First-principles data

* Ag6InSn [P4/mmm], neutral Ag vacancy defect (next to 8 Ag and 4 In), 32 atoms per supercell, pure elements as reference: GGA-PBE formation energy E_f 0.60 eV
* ordered In0.5Ga0.5Te [R-3m], neutral Te on the In site, 28 atoms per supercell, pure elements as reference: PET-MAD-S 1.6 (machine-learned potential) formation energy E_f 1.03 eV
* LiCuIn2Se4 [I-4], neutral Cu-on-In antisite (site 2 of 2), 32-atom cell, from the pure elements: RPBE+D3 (remark: doubtful: it includes the strain energy of another functional's geometry) formation energy E_f 2.06 eV
* CaGa4O7 [C2/c], neutral Ga vacancy defect (site 1 of 2), 24 atoms per supercell, pure elements as reference: LAK (remark: doubtful: it includes the strain energy of another functional's geometry) formation energy E_f 10.19 eV
* Ga3Al3P2As4 [P3m1], neutral Ga vacancy (site 1 of 3), 36-atom cell, from the pure elements: GGA-PBEsol (remark: doubtful) formation energy E_f 3.24 eV
* Cd6ZnS7 [R3], neutral S vacancy defect (site 3 of 3), 28 atoms per supercell, pure elements as reference: GGA-PBEsol formation energy E_f 2.71 eV
* Ba2NbSnO6 [P4/mmm], neutral Ba vacancy defect, 30 atoms per supercell, pure elements as reference: MACE-MPA-0 (machine-learned potential) formation energy E_f 2.81 eV
* TiTaSi4 [Amm2], neutral Ti-on-Si antisite (site 3 of 4), 30-atom cell, from the pure elements: PET-OMAD-S (machine-learned potential) formation energy E_f 0.57 eV
* BiSb3Te6 [Cm], neutral Te vacancy defect (site 4 of 6), 30 atoms per supercell, pure elements as reference: PBE+D4 formation energy E_f 1.33 eV
* GeBiSb3Se7 [P3m1], neutral Se-on-Sb antisite (site 3 of 3), 36-atom cell, from the pure elements: rVV10 formation energy E_f 1.54 eV
* cubic perovskite RbMgF3 [Pm-3m], neutral Mg vacancy, 40-atom cell, from the pure elements: GGA-PBEsol formation energy E_f 12.61 eV
* GaAl5N6 [P31m], neutral Ga on the N site (site 1 of 3), 36 atoms per supercell, pure elements as reference: DFT-LDA (remark: doubtful: it includes the strain energy of another functional's geometry) formation energy E_f 9.68 eV